{"formula": "Sc6SiGeS4", "sg": "Pmmn", "case": "2:2 superlattice", "xc": "PBEsol", "energy of formation [eV/atom]": -1.64}